Computed values

Compound & Space group & Case & Method & Result \\
\hline
CuBe3Al2 & P63/mmc & - & DFT (r2SCAN) & logarithmic average phonon frequency ω_log 35.1 meV; λ_L (clean limit, r2SCAN) 43 nm; ξ_clean (r²SCAN) 1561 nm; electron–phonon coupling constant times mean square phonon energy in r2SCAN 768 meV² \\
Y3InO & Pm-3m & spin-orbit: if heavy & DFT (r2SCAN) & logarithmic average phonon frequency ω_log 18.6 meV; London magnetic penetration depth of the defect-free crystal (r2SCAN plus any SOC correction) 61 nm; coherence length ξ of the defect-free superconductor from r2SCAN, with any correction for spin-orbit interaction 1093 nm; λ × mean-squared phonon energy from r2SCAN (SOC correction included, if any) 239 meV² \\
La4As3 & I-43d & - & DFT (r2SCAN) & logarithmic average phonon frequency ω_log 10.2 meV; λ_L (clean limit, r2SCAN) 122 nm; ξ_clean (r²SCAN) 28 nm; relative width of the superconducting gap distribution on the Fermi surface (r2SCAN functional) 23 %; electron–phonon coupling constant times mean square phonon energy in r2SCAN 121 meV² \\
TiVTc2 & Fm-3m & - & DFT (PBEsol) & logarithmic average phonon frequency ω_log 25.2 meV; London magnetic penetration depth of the defect-free crystal 34 nm; ξ_clean 985 nm; product λ⟨ω²⟩ of EPC constant and mean square phonon frequency 300 meV² \\
SiB4P3 & P-43m & spin-orbit: if heavy & DFT (r2SCAN) & logarithmic average phonon frequency ω_log 52.6 meV; London magnetic penetration depth of the defect-free crystal (r2SCAN plus any SOC correction) 49 nm; coherence length ξ of the defect-free superconductor from r2SCAN, with any correction for spin-orbit interaction 97 nm; r2SCAN Fermi-surface spread of the superconducting gap Δ_k, including any spin-orbit correction 17 %; λ × mean-squared phonon energy from r2SCAN (SOC correction included, if any) 2319 meV² \\
Ra3ThHg4 & P4/mmm & - & DFT (PBEsol) & logarithmic average phonon frequency ω_log 5.2 meV; London magnetic penetration depth of the defect-free crystal 64 nm; ξ_clean 1529 nm; product λ⟨ω²⟩ of EPC constant and mean square phonon frequency 19 meV² \\
BaPb & Cmcm & - & DFT (PBEsol) & logarithmic average phonon frequency ω_log 6.7 meV; product λ⟨ω²⟩ of EPC constant and mean square phonon frequency 14 meV² \\
Mg2AlN2 & P-3m1 & spin-orbit: if heavy & DFT (r2SCAN) & logarithmic average phonon frequency ω_log 36.8 meV; λ × mean-squared phonon energy from r2SCAN (SOC correction included, if any) 499 meV² \\